Computed values

crystal; case; method; remark; separation between the manganese atom and each of its 3 nearest carbon atoms [Å]; interatomic distance r(Mn–C) to the 4th closest C atom [Å]
beta-silicon carbide; Mn substituting for Si (Mn_Si), neutral charge state, spin magnetic moment 3 μB; r²SCAN; rough, as its electronic state depends on the k-points; 1.95; 1.98